{"compound": "orthorhombic WNb(100) surface", "space_group": "Cmmm", "system": "9.6 Å thick", "method": "DFT (LDA)", "theoretical band gap [eV]": 0.00}